{"compound": "AlNbO4", "space_group": "P-4m2", "system": "at 10 GPa", "method": "GW (G0W0 from PBEsol)", "theoretical band gap [eV]": 3.71}
{"compound": "WAg", "space_group": "Pmma", "method": "rSCAN", "remark": "doubtful: it includes the strain energy of another functional's geometry", "formation energy [eV per atom]": 0.71}
{"compound": "ordered KLi4Ta0.5Nb0.5O5", "space_group": "P1", "system": "+0.8% isotropic strain within the (010) plane", "method": "DFT-LDA", "lattice constant a [Å]": 5.742, "lattice constant b [Å]": 5.794, "lattice constant c [Å]": 8.075, "density [g/cm³]": 4.115, "mean distance to the nearest neighbour [Å]": 1.958, "shortest distance from Ta to its first shell of neighbours [Å]": 1.876}
{"compound": "ordered Mg0.4Cd0.6S0.2Te0.8", "space_group": "Cm", "system": "-1.6% strain applied along the [010] axis", "method": "GGA-PBE", "volume [Å³ per atom]": 32.8}